Simulation summary

At the HSE06 level, orthorhombic PdS2 (Pbca) shows a theoretical least direct gap of 1.74 eV. At the r²SCAN level, Au3Sn (I4/mmm, tetragonal) shows a density of 15.50 g/cm³, an energy above competing phases of 76 meV/atom, a cohesive energy of 3.37 eV/atom and a states at Fermi level of 0.25 per eV per atom.